DFT-LDA run on AgS₂Sc (space group P4̄2₁m, no. 113) finished: second-order elastic constant C13 = 70.52 GPa, second-order elastic constant C33 = 116.6 GPa, second-order elastic constant C44 = 48.14 GPa, ν_VRH = 0.299, longitudinal wave velocity of the polycrystalline aggregate = 5.323 km/s, polycrystalline shear wave velocity = 2.848 km/s
GGA-PBEsol run on Zr2MoAg (space group P4/mmm) finished: second-order elastic constant C13 = 106.3 GPa, second-order elastic constant C33 = 148.2 GPa, second-order elastic constant C44 = 31.47 GPa, polarization-averaged intraband plasma energy = 4.707 eV, intraband plasma frequency ωp (E ∥ ab) = 4.487 eV, intraband plasma frequency ωp (E ∥ c) = 5.119 eV
GGA-PBEsol run on CdNi₆Ti (space group P4/mmm, no. 123) finished: second-order elastic constant C13 = 156.2 GPa, second-order elastic constant C33 = 263.5 GPa, second-order elastic constant C44 = 112.2 GPa, largest local spin magnetic moment μ_spin = 0.248 μB, ν_VRH = 0.311, longitudinal wave velocity of the polycrystalline aggregate = 5.804 km/s
HSE run on CaYSeS (space group R3m) finished: second-order elastic constant C13 = 48.42 GPa, second-order elastic constant C33 = 117.2 GPa, second-order elastic constant C44 = 60.17 GPa, ν_VRH = 0.231, longitudinal wave velocity of the polycrystalline aggregate = 5.586 km/s, polycrystalline shear wave velocity = 3.306 km/s
GGA-PBEsol run on CdMgTe₆Zn₄ (space group P3m1, no. 156) finished: second-order elastic constant C13 = 28.46 GPa, second-order elastic constant C33 = 83.67 GPa, second-order elastic constant C44 = 15.80 GPa, ν_VRH = 0.318, longitudinal wave velocity of the polycrystalline aggregate = 3.613 km/s, polycrystalline shear wave velocity = 1.868 km/s
GGA-PBEsol run on AgCu₂Sr (space group R3̄m, no. 166) finished: second-order elastic constant C13 = 20.42 GPa, second-order elastic constant C33 = 73.77 GPa, second-order elastic constant C44 = 13.57 GPa, polarization-averaged intraband plasma energy = 5.516 eV, intraband plasma frequency ωp (E ∥ ab) = 6.166 eV, intraband plasma frequency ωp (E ∥ c) = 3.904 eV
GGA-PBEsol run on Mg2NiAg (space group P4/mmm) finished: second-order elastic constant C13 = 76.83 GPa, second-order elastic constant C33 = 88.27 GPa, second-order elastic constant C44 = 64.16 GPa, ν_VRH = 0.328, longitudinal wave velocity of the polycrystalline aggregate = 4.698 km/s, polycrystalline shear wave velocity = 2.377 km/s
HSE03 run on Ba₄SSe₃ (space group P4/mmm, no. 123) finished: second-order elastic constant C13 = 15.28 GPa, second-order elastic constant C33 = 87.13 GPa, second-order elastic constant C44 = 17.23 GPa, ν_VRH = 0.252, longitudinal wave velocity of the polycrystalline aggregate = 3.836 km/s, polycrystalline shear wave velocity = 2.208 km/s
GGA-PBEsol run on CdTe (space group P6₃/mmc, no. 194) finished: second-order elastic constant C13 = 43.56 GPa, second-order elastic constant C33 = 91.63 GPa, second-order elastic constant C44 = 9.11 GPa, ν_VRH = 0.405, longitudinal wave velocity of the polycrystalline aggregate = 3.115 km/s, polycrystalline shear wave velocity = 1.244 km/s; vs expt.: CdTe (zincblende, F-43m): Poisson's ratio = 0.41, longitudinal speed of sound = 3.4 km/s (300 K), transverse speed of sound = 1.7 km/s (300 K)
r²SCAN run on SSr₃Te₂ (space group P3̄m1, no. 164) finished: second-order elastic constant C13 = 26.76 GPa, second-order elastic constant C33 = 65.09 GPa, second-order elastic constant C44 = 32.80 GPa, ν_VRH = 0.235, longitudinal wave velocity of the polycrystalline aggregate = 4.053 km/s, polycrystalline shear wave velocity = 2.384 km/s
GGA-PBEsol run on Bi₂O₆Ra (space group P3̄1m, no. 162) finished: second-order elastic constant C13 = 42.34 GPa, second-order elastic constant C33 = 79.87 GPa, second-order elastic constant C44 = 28.45 GPa, ν_VRH = 0.321, longitudinal wave velocity of the polycrystalline aggregate = 3.843 km/s, polycrystalline shear wave velocity = 1.974 km/s
GGA-PBEsol run on CuScSe₂ (space group P4̄2₁m, no. 113) finished: second-order elastic constant C13 = 58.10 GPa, second-order elastic constant C33 = 95.11 GPa, second-order elastic constant C44 = 44.71 GPa, ν_VRH = 0.281, longitudinal wave velocity of the polycrystalline aggregate = 4.634 km/s, polycrystalline shear wave velocity = 2.558 km/s
HSE run on NaPt₂Se₃ (space group R3̄m, no. 166) finished: second-order elastic constant C13 = 17.30 GPa, second-order elastic constant C33 = 32.36 GPa, second-order elastic constant C44 = 5.37 GPa, ν_VRH = 0.314, longitudinal wave velocity of the polycrystalline aggregate = 2.630 km/s, polycrystalline shear wave velocity = 1.369 km/s
GGA-PBEsol run on CuPdPtSn (space group I4̄m2, no. 119) finished: second-order elastic constant C13 = 167.7 GPa, second-order elastic constant C33 = 232.3 GPa, second-order elastic constant C44 = 63.69 GPa, polarization-averaged intraband plasma energy = 6.619 eV, intraband plasma frequency ωp (E ∥ ab) = 5.545 eV, intraband plasma frequency ωp (E ∥ c) = 8.363 eV
GGA-PBEsol run on BiNbO₄ (space group I4₁/amd, no. 141) finished: second-order elastic constant C13 = 86.38 GPa, second-order elastic constant C33 = 239.6 GPa, second-order elastic constant C44 = 25.79 GPa, ν_VRH = 0.373, longitudinal wave velocity of the polycrystalline aggregate = 5.069 km/s, polycrystalline shear wave velocity = 2.281 km/s
GAM run on Be₂STe (space group I4̄2d, no. 122) finished: second-order elastic constant C13 = 42.04 GPa, second-order elastic constant C33 = 116.3 GPa, second-order elastic constant C44 = 60.57 GPa, ν_VRH = 0.201, longitudinal wave velocity of the polycrystalline aggregate = 5.807 km/s, polycrystalline shear wave velocity = 3.554 km/s